DFT results

We ran DFT-PBE on monoclinic Y₂Cl₃ (yttrium sesquichloride) (C2/m, #12) (+1.2% biaxial strain in the (001) plane) (remark: doubtful) and found that its electron effective mass is 1.61 m_e.
We ran optB88-vdW on Mg2ZnO3 (P-3m1) (-1% biaxial strain in the (11-20) plane) and found that its electron effective mass is 0.31 m_e.
When monoclinic HfSn₂TiO₈ (C2/m, #12) is calculated with r2SCAN0, the calculated minimum direct energy gap is 4.898 eV.
When a two-dimensional crystal of PbBr₂ (lead bromide) (+1.2% biaxial strain in its plane) is calculated with BLYP, the strain energy E_s is 1.337 meV/atom and the average in-plane stress (tensile positive) is 0.227 N/m.
When trigonal Hf₃W₃CN₅ (P3m1, #156) is calculated with DFT-PBE, the cell volume per atom is 11 Å³/atom.
When monoclinic Cd₃HgS₃Se (Pm, #6) is calculated with SevenNet-l3i5 (machine-learned potential) (remark: without LO-TO splitting), the maximum zone-center phonon frequency (no LO-TO splitting) is 262 cm^-1.
When trigonal B₃NP₂ (P3m1, #156) (+0.75% uniaxial strain along [11-20]) is calculated with DFT-PBEsol, the direction-averaged hole mass m_h (harmonic mean) is 0.354 m_e.
We ran CHGNet 0.3.0 (machine-learned potential) on cubic Ni₃Ga (Pm3̄m, #221) (on the lattice of Ni3Si) and found that its lowest zone-center optical phonon frequency (negative if imaginary) is 131.4 cm^-1.